Simulation summary

When In3 Pt2 Rh1 Y3 (space group P-62m) is calculated with DFT (r2SCAN), the unscreened Drude plasma energy is 3.91 eV, the minimum unscreened plasma energy over polarizations is 3.60 eV, the lowest plasmon excitation energy is 12.89 eV, the α_s (opaque sample) is 45 %, the visible light transmission (VLT) through a 10 nm film is 30 % and the hyperbolic spectral bandwidth Δ(ħω) is 0.00 eV.

We ran DFT (r2SCAN) on Al1 Au1 Ca1 Ga1 (space group Amm2) and found that its unscreened Drude plasma energy is 4.56 eV, its minimum unscreened plasma energy over polarizations is 4.05 eV, its lowest plasmon excitation energy is 13.22 eV, its plasmonic quality factor −ε_1/ε_2 at 633 nm is 0.04, its α_s (opaque sample) is 41 % and its visible light transmission (VLT) through a 10 nm film is 21 %.

When Al2 C1 Y6 (space group Fm-3m) is calculated with DFT (r2SCAN), the unscreened Drude plasma energy is 2.41 eV, the lowest plasmon excitation energy is 12.78 eV, the plasmonic quality factor −ε_1/ε_2 at 633 nm is 0.14, the α_s (opaque sample) is 49 %, the visible light transmission (VLT) through a 10 nm film is 31 % and the mean imaginary part of the interband dielectric function from 800 to 2500 nm is 28.

When B1 Ga2 Ir2 Sr2 (space group C2/m) is calculated with DFT (r2SCAN), the unscreened Drude plasma energy is 3.19 eV, the minimum unscreened plasma energy over polarizations is 2.39 eV, the lowest plasmon excitation energy is 13.84 eV, the α_s (opaque sample) is 53 %, the visible light transmission (VLT) through a 10 nm film is 36 % and the hyperbolic spectral bandwidth Δ(ħω) is 0.00 eV.

We ran DFT (r2SCAN) on Hf2ZrB6 (space group P6/mmm) and found that its unscreened Drude plasma energy is 4.67 eV, its minimum unscreened plasma energy over polarizations is 4.50 eV, its lowest plasmon excitation energy is 21.75 eV, its α_s (opaque sample) is 45 %, its visible light transmission (VLT) through a 10 nm film is 22 % and its hyperbolic spectral bandwidth Δ(ħω) is 0.00 eV.

When Bi2 Cu1 Ni1 (space group P-3m1) is calculated with DFT (r2SCAN), the unscreened Drude plasma energy is 6.16 eV, the minimum unscreened plasma energy over polarizations is 4.92 eV, the lowest plasmon excitation energy is 14.73 eV, the plasmonic quality factor −ε_1/ε_2 at 633 nm is 0.69, the α_s (opaque sample) is 29 % and the visible light transmission (VLT) through a 10 nm film is 21 %.

We ran DFT (r2SCAN) on Ca1 Cu1 Ga1 Mg1 (space group C2/m) and found that its unscreened Drude plasma energy is 4.42 eV, its minimum unscreened plasma energy over polarizations is 3.93 eV, its lowest plasmon excitation energy is 12.18 eV, its plasmonic quality factor −ε_1/ε_2 at 633 nm is 0.72, its α_s (opaque sample) is 35 % and its visible light transmission (VLT) through a 10 nm film is 28 %.

When Mo1 Pd3 Zr4 (space group P4/mmm) is calculated with DFT (r2SCAN), the unscreened Drude plasma energy is 4.56 eV, the minimum unscreened plasma energy over polarizations is 4.06 eV, the lowest plasmon excitation energy is 11.55 eV, the plasmonic quality factor −ε_1/ε_2 at 633 nm is 0.54, the α_s (opaque sample) is 37 % and the visible light transmission (VLT) through a 10 nm film is 32 %.

We ran DFT (r2SCAN) on LaNi5In7 (space group Imm2) and found that its unscreened Drude plasma energy is 2.68 eV, its minimum unscreened plasma energy over polarizations is 2.31 eV, its lowest plasmon excitation energy is 12.67 eV, its α_s (opaque sample) is 42 %, its visible light transmission (VLT) through a 10 nm film is 24 % and its hyperbolic spectral bandwidth Δ(ħω) is 0.00 eV.

We ran DFT (r2SCAN) on EuCuIn4 (space group Cmcm) and found that its unscreened Drude plasma energy is 4.09 eV, its minimum unscreened plasma energy over polarizations is 3.80 eV, its lowest plasmon excitation energy is 11.73 eV, its plasmonic quality factor −ε_1/ε_2 at 633 nm is 0.68, its α_s (opaque sample) is 29 % and its visible light transmission (VLT) through a 10 nm film is 18 %.

We ran r2SCAN+rVV10 on Ba3 Pd2 Sb4 (space group C2/m) and found that its unscreened Drude plasma energy is 2.40 eV, its minimum unscreened plasma energy over polarizations is 1.60 eV, its lowest plasmon excitation energy is 11.22 eV, its α_s (opaque sample) is 54 %, its visible light transmission (VLT) through a 10 nm film is 38 % and its hyperbolic spectral bandwidth Δ(ħω) is 0.00 eV.

When Cs2PbF5 (space group Immm) is calculated with DFT (r2SCAN), the unscreened Drude plasma energy is 1.52 eV, the minimum unscreened plasma energy over polarizations is 0.06 eV, the lowest plasmon excitation energy is 1.71 eV, the onset of interband transitions is 4.37 eV, the width of the transparent window on the high-energy side of the plasmon is 2.66 eV and the α_s (opaque sample) is 82 %.

When Ba2 Fe1 In1 O6 (space group P4/mmm) is calculated with r2SCAN+U, the unscreened Drude plasma energy is 2.59 eV, the minimum unscreened plasma energy over polarizations is 0.95 eV, the α_s (opaque sample) is 68 %, the visible light transmission (VLT) through a 10 nm film is 66 %, the hyperbolic spectral bandwidth Δ(ħω) is 0.82 eV and the mean imaginary part of the interband dielectric function from 800 to 2500 nm is 5.1.

We ran DFT (r2SCAN) on Ir1 Mg1 Si1 (space group Pnma) and found that its unscreened Drude plasma energy is 4.22 eV, its minimum unscreened plasma energy over polarizations is 3.45 eV, its lowest plasmon excitation energy is 19.80 eV, its α_s (opaque sample) is 50 %, its visible light transmission (VLT) through a 10 nm film is 27 % and its hyperbolic spectral bandwidth Δ(ħω) is 0.00 eV.

When Al3 Cu7 Y2 (space group P2/m) is calculated with DFT (r2SCAN), the unscreened Drude plasma energy is 4.92 eV, the minimum unscreened plasma energy over polarizations is 4.36 eV, the lowest plasmon excitation energy is 13.95 eV, the plasmonic quality factor −ε_1/ε_2 at 633 nm is 0.93, the α_s (opaque sample) is 34 % and the visible light transmission (VLT) through a 10 nm film is 46 %.

When Cu4 Hf1 Si4 Zr2 (space group Immm) is calculated with DFT (r2SCAN), the unscreened Drude plasma energy is 3.51 eV, the minimum unscreened plasma energy over polarizations is 3.12 eV, the lowest plasmon excitation energy is 17.63 eV, the α_s (opaque sample) is 48 %, the visible light transmission (VLT) through a 10 nm film is 20 % and the hyperbolic spectral bandwidth Δ(ħω) is 0.00 eV.

We ran DFT (r2SCAN) on ordered CaIn0.5Ga0.5 (space group P4/mmm) and found that its unscreened Drude plasma energy is 6.51 eV, its lowest plasmon excitation energy is 10.93 eV, its plasmonic quality factor −ε_1/ε_2 at 633 nm is 1.2, its α_s (opaque sample) is 31 %, its visible light transmission (VLT) through a 10 nm film is 42 % and its hyperbolic spectral bandwidth Δ(ħω) is 0.00 eV.

When Ag5 Ba2 Pt5 (space group Pmmm) is calculated with DFT (r2SCAN), the unscreened Drude plasma energy is 3.87 eV, the minimum unscreened plasma energy over polarizations is 3.46 eV, the lowest plasmon excitation energy is 23.20 eV, the α_s (opaque sample) is 46 %, the visible light transmission (VLT) through a 10 nm film is 22 % and the hyperbolic spectral bandwidth Δ(ħω) is 0.00 eV.

When ordered SrIn0.5Ga2Al1.5 (space group P-4m2) is calculated with DFT (r2SCAN), the unscreened Drude plasma energy is 4.62 eV, the minimum unscreened plasma energy over polarizations is 2.43 eV, the lowest plasmon excitation energy is 12.61 eV, the α_s (opaque sample) is 39 %, the visible light transmission (VLT) through a 10 nm film is 15 % and the hyperbolic spectral bandwidth Δ(ħω) is 0.42 eV.

We ran DFT (r2SCAN) on In2 Ir2 Rh1 Y3 Zn1 (space group Amm2) and found that its unscreened Drude plasma energy is 3.16 eV, its minimum unscreened plasma energy over polarizations is 2.80 eV, its lowest plasmon excitation energy is 13.45 eV, its plasmonic quality factor −ε_1/ε_2 at 633 nm is 0.11, its α_s (opaque sample) is 40 % and its visible light transmission (VLT) through a 10 nm film is 27 %.

We ran r2SCAN+rVV10 on As2 La6 P1 Se3 (space group C2/m) and found that its unscreened Drude plasma energy is 3.85 eV, its minimum unscreened plasma energy over polarizations is 3.67 eV, its lowest plasmon excitation energy is 1.49 eV, its width of the transparent window on the high-energy side of the plasmon is 0.54 eV, its α_s (opaque sample) is 58 % and its visible light transmission (VLT) through a 10 nm film is 69 %.

When Mg4 Sc1 Zr1 (space group Pmmm) is calculated with DFT (r2SCAN), the unscreened Drude plasma energy is 3.58 eV, the minimum unscreened plasma energy over polarizations is 2.65 eV, the lowest plasmon excitation energy is 12.82 eV, the plasmonic quality factor −ε_1/ε_2 at 633 nm is 0.77, the α_s (opaque sample) is 35 % and the visible light transmission (VLT) through a 10 nm film is 34 %.

We ran DFT (r2SCAN) on Ge3 Ni2 (space group Pnma) and found that its unscreened Drude plasma energy is 3.92 eV, its minimum unscreened plasma energy over polarizations is 1.94 eV, its lowest plasmon excitation energy is 18.53 eV, its α_s (opaque sample) is 40 %, its visible light transmission (VLT) through a 10 nm film is 17 % and its hyperbolic spectral bandwidth Δ(ħω) is 0.04 eV.

We ran DFT (r2SCAN) on Al1 Ir2 Sr1 Ti1 (space group I-4m2) and found that its unscreened Drude plasma energy is 3.26 eV, its minimum unscreened plasma energy over polarizations is 2.93 eV, its lowest plasmon excitation energy is 10.88 eV, its α_s (opaque sample) is 48 %, its visible light transmission (VLT) through a 10 nm film is 26 % and its hyperbolic spectral bandwidth Δ(ħω) is 0.00 eV.

When Ag2 Al3 Ni1 Sc2 Zr1 (space group Amm2) is calculated with DFT (r2SCAN), the unscreened Drude plasma energy is 3.41 eV, the minimum unscreened plasma energy over polarizations is 2.93 eV, the lowest plasmon excitation energy is 13.67 eV, the plasmonic quality factor −ε_1/ε_2 at 633 nm is 0.13, the α_s (opaque sample) is 43 % and the visible light transmission (VLT) through a 10 nm film is 27 %.

When As2 Pd1 Sn1 (space group C2/m) is calculated with DFT (r2SCAN), the unscreened Drude plasma energy is 5.51 eV, the minimum unscreened plasma energy over polarizations is 3.81 eV, the lowest plasmon excitation energy is 16.50 eV, the α_s (opaque sample) is 38 %, the visible light transmission (VLT) through a 10 nm film is 18 % and the hyperbolic spectral bandwidth Δ(ħω) is 0.00 eV.

When Nb12IrIn3 (space group Pmmm) is calculated with DFT (r2SCAN), the unscreened Drude plasma energy is 2.70 eV, the minimum unscreened plasma energy over polarizations is 2.25 eV, the lowest plasmon excitation energy is 19.47 eV, the plasmonic quality factor −ε_1/ε_2 at 633 nm is 0.19, the α_s (opaque sample) is 35 % and the visible light transmission (VLT) through a 10 nm film is 16 %.

We ran DFT (r2SCAN) on Au2 Bi1 Sn1 (space group Pm) and found that its unscreened Drude plasma energy is 7.80 eV, its minimum unscreened plasma energy over polarizations is 7.03 eV, its lowest plasmon excitation energy is 10.80 eV, its plasmonic quality factor −ε_1/ε_2 at 633 nm is 1.1, its α_s (opaque sample) is 21 % and its visible light transmission (VLT) through a 10 nm film is 20 %.

When Ta4SiSe8 (space group F-43m) is calculated with DFT (r2SCAN), the unscreened Drude plasma energy is 1.42 eV, the lowest plasmon excitation energy is 0.71 eV, the width of the transparent window on the high-energy side of the plasmon is 0.00 eV, the α_s (opaque sample) is 67 %, the visible light transmission (VLT) through a 10 nm film is 44 % and the mean imaginary part of the interband dielectric function from 800 to 2500 nm is 4.6.

We ran DFT (r2SCAN) on Fe2Co2NiIrAl2 (space group P-4m2) and found that its unscreened Drude plasma energy is 5.18 eV, its minimum unscreened plasma energy over polarizations is 4.74 eV, its lowest plasmon excitation energy is 18.46 eV, its α_s (opaque sample) is 42 %, its visible light transmission (VLT) through a 10 nm film is 17 % and its hyperbolic spectral bandwidth Δ(ħω) is 0.00 eV.

When Ag2CuSn (space group F-43m) is calculated with DFT (r2SCAN), the unscreened Drude plasma energy is 7.00 eV, the lowest plasmon excitation energy is 11.76 eV, the plasmonic quality factor −ε_1/ε_2 at 633 nm is 0.06, the α_s (opaque sample) is 32 %, the visible light transmission (VLT) through a 10 nm film is 17 % and the mean imaginary part of the interband dielectric function from 800 to 2500 nm is 20.

When Pt3 Rh1 Si4 (space group Pm) is calculated with DFT (r2SCAN), the unscreened Drude plasma energy is 4.38 eV, the minimum unscreened plasma energy over polarizations is 3.87 eV, the lowest plasmon excitation energy is 20.31 eV, the α_s (opaque sample) is 54 %, the visible light transmission (VLT) through a 10 nm film is 30 % and the hyperbolic spectral bandwidth Δ(ħω) is 0.03 eV.